Formula  Symmetry  Functional  Result  measured
IrPbAgF₆  P312, #149  r²SCAN  density ρ 7.07 g cm⁻³; energy relative to the most stable decomposition products 59 meV atom⁻¹; atomisation energy per atom 3.79 eV per atom  -
Al₂BeS₄  Fd-3m, #227  r²SCAN  density ρ 2.76 g cm⁻³; energy relative to the most stable decomposition products 22 meV atom⁻¹; atomisation energy per atom 4.48 eV per atom  -
ReP₂H₈I₆  Fm-3m, #225  r²SCAN+rVV10  density ρ 4.41 g cm⁻³; energy relative to the most stable decomposition products 13 meV atom⁻¹; atomisation energy per atom 2.60 eV per atom  -
UK₂F₆  P-62m, #189  r²SCAN  density ρ 5.19 g cm⁻³; energy relative to the most stable decomposition products 7 meV atom⁻¹; atomisation energy per atom 5.05 eV per atom  density 5.123 g/cm³ (β1, single crystal, calculated from X-ray cell, X-ray diffraction)
fcc Fe  -  r²SCAN  density ρ 7.64 g cm⁻³; energy relative to the most stable decomposition products 102 meV atom⁻¹; atomisation energy per atom 4.56 eV per atom; density of states at the Fermi energy 0.76 per eV per atom  density 7.65 g/cm³ (γ, fcc, high-temperature phase), cohesive energy 95.2 kcal/mol (γ, standard sublimation enthalpy)
NaFeS₂O₈  C2/m, #12  r²SCAN+U  density ρ 3.05 g cm⁻³  -
SnPdTl₂S₄  I4/mcm, #140  r²SCAN+rVV10  density ρ 6.47 g cm⁻³; atomisation energy per atom 3.59 eV per atom  -
CoWP  P-62m, #189  r²SCAN  density ρ 12.61 g cm⁻³; atomisation energy per atom 5.71 eV per atom  -
CsAlTi2O6  Immm  r²SCAN  density ρ 4.12 g cm⁻³; energy relative to the most stable decomposition products 14 meV atom⁻¹; atomisation energy per atom 6.20 eV per atom  -
PuBaRb₂O₆  R-3, #148  r²SCAN  density ρ 5.73 g cm⁻³; energy relative to the most stable decomposition products 78 meV atom⁻¹; atomisation energy per atom 4.67 eV per atom  -
ZrIr  Cmcm  r²SCAN  density ρ 12.93 g cm⁻³; energy relative to the most stable decomposition products 32 meV atom⁻¹; atomisation energy per atom 7.35 eV per atom; density of states at the Fermi energy 0.64 per eV per atom  -
MnKF₄  R-3, #148  r²SCAN+U  density ρ 3.10 g cm⁻³  -
Sc₂SrF₈  C2/m, #12  r²SCAN  density ρ 4.31 g cm⁻³; energy relative to the most stable decomposition products 13 meV atom⁻¹; atomisation energy per atom 5.79 eV per atom  -
HgTlBr₃  Pnma, #62  r²SCAN+rVV10  density ρ 7.00 g cm⁻³; energy relative to the most stable decomposition products -6 meV atom⁻¹; atomisation energy per atom 2.23 eV per atom  -
SiH₂S  C2/m, #12  r²SCAN+rVV10  density ρ 1.72 g cm⁻³; energy relative to the most stable decomposition products 22 meV atom⁻¹; atomisation energy per atom 3.42 eV per atom  -
NaCoS2  R-3m  r²SCAN  density ρ 3.76 g cm⁻³; energy relative to the most stable decomposition products 10 meV atom⁻¹; atomisation energy per atom 3.75 eV per atom  -
CsCrCl3  Pm-3m  r²SCAN+rVV10  density ρ 3.86 g cm⁻³; energy relative to the most stable decomposition products -10 meV atom⁻¹; atomisation energy per atom 3.58 eV per atom; density of states at the Fermi energy 0.18 per eV per atom  -
LaNa₂IO₆  P2₁, #4  GGA-PBE  density ρ 4.86 g cm⁻³; energy relative to the most stable decomposition products -71 meV atom⁻¹; atomisation energy per atom 4.30 eV per atom  -
In₅Hf₂  P4/mbm, #127  r²SCAN  density ρ 9.52 g cm⁻³; energy relative to the most stable decomposition products -53 meV atom⁻¹; atomisation energy per atom 3.78 eV per atom; density of states at the Fermi energy 0.47 per eV per atom  -
CdI2-type IrTe₂  -  r²SCAN+rVV10  density ρ 10.17 g cm⁻³; atomisation energy per atom 4.51 eV per atom; density of states at the Fermi energy 0.566 per eV per atom  density 10.3 g/cm³ (X-ray density)
AlNbSe4Br4  P-1  r²SCAN+D4  density ρ 4.27 g cm⁻³; energy relative to the most stable decomposition products 6 meV atom⁻¹  -
cassiterite (SnO₂)  -  r²SCAN+rVV10  density ρ 6.95 g cm⁻³; energy relative to the most stable decomposition products -549 meV atom⁻¹; atomisation energy per atom 5.01 eV per atom  density 6.9 g/cm³ (cassiterite, specific gravity), cohesive energy 4.7714 eV per atom (atomisation enthalpy at 298 K)
Mo₃FeLiCl₁₂  P312, #149  r²SCAN+U+rVV10  density ρ 3.33 g cm⁻³; energy relative to the most stable decomposition products 36 meV atom⁻¹  -
Fe₃Sr₂As₄  Ibam, #72  r²SCAN  density ρ 5.56 g cm⁻³; energy relative to the most stable decomposition products 38 meV atom⁻¹; atomisation energy per atom 3.88 eV per atom; density of states at the Fermi energy 0.21 per eV per atom  -